Simulation summary

| compound | symmetry | case | method | remark | arsenic-75 quadrupolar coupling constant C_Q [MHz] | site spin magnetisation (Voronoi-cell integration) [electrons] |
|---|---|---|---|---|---|---|
| zinc-blende GaAs | - | Si–O defect pair (Si(As)–O(As)), charge -1, spin 1/2, about C1 symmetry, nucleus: As with 4 Ga at 2.44 to 2.46 Å, 2.46 Å from the atom with the most spin | DD-PBE0 on HSE06 geometries | this charge is never the stable one | -30.6 | 0.052 |
| 4H-SiC | P6₃mc | Si–As defect pair (Si(C)–As(Si)), 4H polytype, charge 0, spin 1/2, on the hexagonal site of C and the quasi-cubic site of Si, about Cs symmetry, nucleus: As with 3 C at 1.97 to 1.98 Å and 1 Si at 2.21 Å, part of the defect and with the most spin | r2SCAN on HSE06 geometries | this charge is never the stable one | -153 | 0.156 |